Simulation summary

Formula	Space group	System	Functional	Remark	Result
homogeneous gas-phase protolytic reaction between SiI(CH₃)₃ and HI producing SiI₂(CH₃)₂ and CH₄	-	-	ωB97M-V//ωB97X-D3(BJ)	-	Eckart κ(T) for the highest transition state at T = 100 °C 1; Eckart κ(T) for the highest transition state at T = 200 °C 1; Eckart κ(T) for the highest transition state at T = 300 °C 1; Eckart κ(T) for the highest transition state at T = 400 °C 1
SiO2 on the polar faces of GaN	-	Ga atom (bonded to 2 N at 2.18 to 2.21 Å with an angle of 94°; 2.6 Å from the defect's centre; 0.2 Å into the GaN from the interface at the Ga face (0001) of GaN) at an N vacancy with added O (charge -1; 1.4 Å into the GaN from the interface at the Ga face (0001) of GaN) in a stack	HSE06 ΔSCF	atoms' shifts narrowly missed their lab check; one small model of the interface	Ga 2p binding energy minus its average over interior sites of the GaN without the defect -1.22 eV
hydroxylated anatase TiO₂(001) at a terminal OH coverage of 4.7 nm⁻²	-	C atom (in C6H16N, which has no bond to the surface; bonded to 2 H, N and C; one of 3 alike) of reacted NEt3 (turned into C6H16N (with H from the slab, with no bond to the surface)), coverage 0.78 per nm²	HSE06 ΔSCF on r2SCAN+rVV10 geometries	not checked against measurements; the real surface's full reconstruction is left out; other products may be lower	core-level C 1s binding-energy shift (relative to C bonded to 2 H, N and C in gaseous NEt3) 1.30 eV
gaseous Bi(OtBu)3	-	name: tris(tert-butoxo)bismuth	binary-encounter-Bethe (BEB) theory on G0W0 levels//ωB97X-D3(BJ)	not checked against measurements	electron collisional ionisation rate coefficient in a Maxwellian plasma with kT_e = 2 eV 9.8e-16 m³/s; electron collisional ionisation rate coefficient in a Maxwellian plasma with kT_e = 3 eV 8.4e-15 m³/s; electron collisional ionisation rate coefficient in a Maxwellian plasma with kT_e = 5 eV 5.7e-14 m³/s; electron collisional ionisation rate coefficient in a Maxwellian plasma with kT_e = 10 eV 3.1e-13 m³/s
the third intermediate in the aqueous cleavage of the Si-Si bond of SiF3-SiH3 (a cluster model of silicon) by F⁻ with NH4⁺	-	3 further explicit waters, etchant at 1 mol/L, its parts already together, associative path; at this point: with the bond broken and a new group on the center	ωB97M-V/SMD//B3LYP-D4	-	q_IAO(central Si) 2.08 e; partial charge on the leaving silicon from intrinsic atomic orbital analysis -0.24 e; Si–O Wiberg index for the newly created bond 0.59
α-cristobalite SiO₂(101) with a single-silanol density of 4.9 nm⁻²	-	band of the Si-O stretch of O bonded to Mo and Si (mixed with the Mo-O stretch of O bonded to Mo and Si; one mode per cell) at the reacting site after the step O-MoCl3(OH)* + H2O → O-MoCl2(OH)2* + HCl (earlier: MoCl5 binds at O-H and loses Cl as HCl, then H2O replaces the grafted group's Cl with OH, releasing HCl), 1.6 nm² cell	r2SCAN+rVV10	such values missed their lab check in r2SCAN+rVV10; the product may have lower forms	harmonic normal-mode frequency 988 cm⁻¹; vibrational wavenumber in the harmonic approximation with hydrogen exchanged for deuterium 988 cm⁻¹
bare m-HfO₂(001) surface	-	C atom (in C4F4; bonded to 2 C, and to Hf of the surface) of reacted hexafluorobutadiene (split into C4F4 (on Hf and O) and 2 × F (on Hf)), coverage 0.95 per nm²	PBEsol ΔSCF on r2SCAN+rVV10 geometries	not checked against measurements; the surface is metastable, as it has a lower form; other products may be lower; less sure, as electrons probably drifted into a level that the hole pulls down	ΔEB(C 1s) relative to C(2 C, F) in gaseous C₄F₆ -3.97 eV
4H-SiC	P63mc	As on Si's site next to interstitial H, on the hexagonal site of Si, net spin 0 μB at charge +2 and 1 μB at charge +1, in a metastable form at charge +1	DFT-HSE06	one charge is never the lowest (negative U); the pair isn't bound at some charges; one vibration describes it poorly; such barriers missed their lab check, and real ones can be far lower	Eb,p (classical, CC diagram, q = +1 before capture) 0.09 eV
product complex of the gas-phase reaction Ru(EtCp)(dmpd) + Si(NH2)4 → Ru(dmpd)(NH2) + Si(NH2)3(cyclo[C(CH2CH3)CHCHCHCH])	-	singlet; second reactant: a molecular model of an amino group; surface modeled: silicon nitride; dmpd: 2,4-dimethylpentadienyl	ωB97X-D3(BJ)	-	entropy difference ΔS vs. free reactants (298 K, 1 bar) -211.2 J/(mol K); Ru···N separation in the shorter of the additional bonds joining the reactants 2.19 angstrom; Ru–N Mayer bond order (shorter extra bond linking the reactants) 0.39; d(Ru–N) of the longer extra bond linking the two reactants 2.21 angstrom; Mayer bond order of the longer additional Ru-N bond between the two reactants 0.36; total Hirshfeld charge of the reactant 1 fragment -0.13 e
Ta4N5	I4/m	interstitial Sn	PBEsol on r2SCAN geometries	not checked against measurements	Sn defect formation energy (reference: elemental bulk Sn) 5.39 eV
NbAs	No. 109	freestanding (001) thin film (t = 2.95 nm), 20 atomic layers, unlike faces with the top one Nb-terminated, with 8.3 H atoms/nm² adsorbed in an ordered layer on the top face	RPBE on rescaled r2SCAN geometries	functionals differ widely on its moments	N(EF) per atom of the conductor 0.297 states/(eV atom)
Hf₀.₇₅Zr₀.₂₅O₂:Ti (Pca2₁, Ti on 3.12% of cation sites)	-	stress-free, one quasi-random Hf23Zr8TiO64 cell, uniform polarization reversal through the tetragonal structure	r2SCAN+rVV10	-	average displacement of the anions with respect to the cations 0.569 angstrom; anion effective charge Z_eff averaged over its displacement -1.95 e
amorphous Ga-Zn oxide (Ga:Zn = 1:1)	-	11 O atoms (those within 4 Å of the defect) at an O vacancy holding one H (charge -1; as H on metal; the missing O was bonded to 2 Ga and 2 Zn; nearest metals Ga at 1.7 Å, Zn at 2.1 Å, Ga at 2.3 Å, Zn at 2.4 Å and Zn at 2.8 Å)	DFT-r2SCAN	not checked against measurements; a learned potential made the glass; it may ionize in a larger cell; metals trap two of the electrons; without the cell's charged background, about 0.2 eV higher per unit of positive charge	mean O 1s binding energy shift in the initial-state approximation, relative to the same atoms without the defect -0.09 eV
O vacancy with added H near the amorphous HfO₂/amorphous SiO₂ interface	-	0.8 Å into the amorphous SiO2 from interface 1	DFT-HSE06	one site in one model; not checked against measurements	binding energy versus interstitial H 4.0 Å into amorphous SiO₂, positive if bound, EF at the center of the a-HfO₂ band gap 0.44 eV
Zr(NMe2)4 adsorbed on bare wurtzite ZnO(10-10)	-	coverage 0.54 per nm², intact	RPBE-D3//r2SCAN+rVV10	not checked against measurements	adsorption energy (negative if bound) -3.85 eV
SiO* on Si-terminated Mo₃Si(110) precovered with 17.7 Si*/nm²	-	1.35 nm² cell	rev-vdW-DF2	the surface itself rearranges; the search may have missed a lower arrangement of the layer	Bader charge on the adsorbate (net) -0.67 e; work function change upon adsorption, ΔΦ 0.02 eV; highest harmonic vibrational frequency of the adsorbate 767 cm⁻¹